Task: estimate the r2SCAN meta-GGA result for AlWSi in No. 153.
Answer: ε1 at 633 nm 16 and imaginary part of the dielectric function at 633 nm 14

Q: What does r2SCAN+rVV10 give for GaZnLa3Se7 in No. 173?
A: The abs(CQ) for Zn is 43.7 MHz, the highest Zn NQR frequency is 13.1 MHz, the Ga-site Vzz is -0.165 ×10²¹ V/m², the EFG asymmetry parameter η at the Ga site is 0.00, the abs(CQ) for Ga is 0.681 MHz and the highest Ga NQR frequency is 0.341 MHz.